| crystal | symmetry | case | theory | remark | result |
|---|---|---|---|---|---|
| initially unpassivated palladium (100) surface with chlorine adsorbed to an areal density of 19.8 atoms/nm² | - | reaction 1/2 Cl2(g) → Cl(surface), cell area 1.21 nm² | rev-vdW-DF2//r2SCAN+rVV10 | r2SCAN+rVV10 missed its lab check; a rebuilt layer, which a real surface needn't reach; its electronic state is in doubt; r2SCAN+rVV10's magnetism here may be an artefact | mean reaction energy (from zero up to this coverage) -1.10 eV; mean reaction energy (from 13.2 per nm² up to this coverage) -0.81 eV |
| WO$_{3}$ (amorphous) | - | one He atom, most favorable site in one cell, center to nearest glass atom 3.51 Å before insertion, shortest contact after insertion 3.50 Å for He–O | r2SCAN on r2SCAN+rVV10 geometries | not checked against measurements; a learned potential made the glass; its cells are open ones, with large voids | solution energy (from the free gas, negative if bound) -0.01 eV |
| germanium (Ge) | - | B–P defect pair (B$_\text{Ge}$–P$_\text{Ge}$), at the measured lattice, charge 0, C3v symmetry, local vibrational mode: the 2nd highest of 4, mainly a stretch of P-B | RPBE | - | harmonic wavenumber (64-site cell, one k-point) 522 cm-1 |
| O vacancy holding one H in amorphous In-W oxide (In:W = 5:1) | - | mean of 4 sites, each with 4 In nearest neighbours | DFT-HSE06 | a learned potential made the glass; not checked against measurements; the RPA puts such levels lower in energy; single trapped electrons weren't searched, and may be lower in hybrids; some of its traps are shallow in r2SCAN, and may ionise in a larger cell | transition level below conduction band (+1/-1) -0.22 eV; transition level below conduction band (+1/-1, after any downhill hop at each charge) -0.46 eV |
| hafnon (hafnium orthosilicate) | - | B–Ti defect pair (B$_\text{Si}$–Ti$_\text{Hf}$), charge 0, spin 1/2, about Cs symmetry, nucleus: O with 1 Si at 1.62 Å, 1 Hf at 2.09 Å and 1 Ti at 2.26 Å, 2.67 Å from the atom with the most spin, mean of 2 alike | DFT-HSE06 | a lower, rearranged state exists | net p spin on the atom (in its PAW sphere) 0.013 electrons |
| θ-Al2O3 | C2/m | N on O's site next to Si on Al's site, in its lowest form at each charge | DFT-r2SCAN | the supercell may bias an open shell's anisotropy; not checked against measurements | lowest principal value of the elastic dipole (positive if it expands the crystal) (charge +1, Fermi level at the valence band top) -4.4 eV; middle principal value of the elastic dipole (positive if it expands the crystal) (charge +1, Fermi level at the valence band top) 2.0 eV; highest principal value of the elastic dipole (positive if it expands the crystal) (charge +1, Fermi level at the valence band top) 2.2 eV |
| GaAlAs$_{2}$ (space group P-4m2) in which Te replaces 3.12% of the As atoms (6.8×10²⁰ cm⁻³) | - | ordered-alloy model without spin-orbit coupling, periodic arrangement of neutral dopant atoms, undoped bulk r2SCAN cell dimensions | TASK on r2SCAN geometries | not checked against measurements; the sampled k-points may miss some valleys | Fermi level above the conduction band edge 0.442 eV |
| an O vacancy near the interface of SiO2 on the polar faces of Al0.25Ga0.75N | - | 1.1 Å into the amorphous SiO2 from interface 2, the N face, (000-1), of Al0.25Ga0.75N against SiO2, total charge 0, reaction: Si-Si + H2O → Si-OH + H-Si | RPBE + transition-state theory with a kT/h prefactor | one path at one site in one model; the bonds that change differ from those named; an end point may not be fully relaxed; more than one step, with one saddle converged; the reactants have a lower arrangement; not checked against measurements | log10 of the zero-point-corrected forward rate per second (at 125 °C) -14.4; log10 of the zero-point-corrected forward rate per second (at 400 °C) -3.0 |
| surface step AlH$_{2}$(dmap)* → AlH$_{2}$* + dmap* on the Ni(111) surface | - | dmap: 1-dimethylamino-2-propoxide | harmonic transition-state theory on RPBE//rev-vdW-DF2 | only an estimate, as no saddle converged; a reactant or product has no intact minimum; further bonds break past the saddle | log10 of the forward rate constant in s⁻¹ (200 °C) -8.5; log10 of the forward rate constant in s⁻¹ (300 °C) -4.8; log10 of the forward rate constant in s⁻¹ (400 °C) -2.2; log10 of the reaction probability per collision from the gas (300 °C) -16.6 |
| m-hafnia | - | Sr–Ti defect pair (Sr$_\text{Hf}$–Ti$_\text{Hf}$), ground-state structure at each charge state q | DD-r2SCAN | not checked against measurements | lowest principal value of the elastic dipole (positive if it expands the crystal) (charge -2, Fermi level at the valence band top) 6.9 eV; middle principal value of the elastic dipole (positive if it expands the crystal) (charge -2, Fermi level at the valence band top) 13.2 eV; highest principal value of the elastic dipole (positive if it expands the crystal) (charge -2, Fermi level at the valence band top) 26.7 eV |
| tantalum adatom on rhodium (110) | - | - | r2SCAN+rVV10 | this method missed its lab check on metal adatoms; the adatom is metastable, as it's lower once it enters or rearranges the surface; the slab's magnetism may be an artefact | adsorption energy from the free atom (negative if bound) -8.755 eV |
| a-InGaZnO (In:Ga:Zn = 1:4:1) | - | O atom (bonded to 1 In and 2 Ga; 2.37 Å from the defect) at interstitial H (charge -1; as a hydroxyl; nearest metals Ga at 2.4 Å, Zn at 2.4 Å, Ga at 2.5 Å, Ga at 2.5 Å and In at 2.8 Å) | HSE06 on r2SCAN geometries | such values missed their lab check; a learned potential made the glass; metals trap two of the electrons, and in HSE06 such forms are almost never as stable as charge +1 | quadrupole coupling C_Q of ¹⁷O 5.41 MHz |